DFT results

r2SCAN with spin–orbit coupling predicts that Br6KRb2Tl3 in No. 12 has a r2SCAN-calculated gap including spin-orbit effects of 3.45 eV.